Compound; Case; Theory; Remark; N contribution to the conduction band minimum [%]; CBM exchange splitting ΔEex (minority − majority) [eV]
SiGe (F-43m) at a substitutional N doping level of 2.2×10²⁰ cm⁻³ (Ge-site dopant fraction x = 0.926%); non-SOC calculation, atomically ordered alloy, regular array of charge-neutral dopants, local symmetry 3m, undoped lattice constants from r2SCAN; r2SCAN meta-GGA; not checked against measurements; 1.3; -0.045